First-principles data

| crystal | system | theory | remark | mean length of the Be atom's bonds to the host (in an adatom's place) [Å] |
|---|---|---|---|---|
| clean InN(0001) 2x2, In adatom model | neutral Be atom on In's site, periodic surface cell, 1.30 nm² | r2SCAN+rVV10 | includes a rearrangement of the surface; the polar slab has an unscreened field; the reference's carrier lies at the surface, so it depends on that one's depth | 2.16 |